First-principles data

monoclinic PtS6Sn2 in C2/m, No. 12, two-dimensional (2D) nanosheet, 1 layer / r2SCAN+D3(BJ) / theoretical band gap 1.7 eV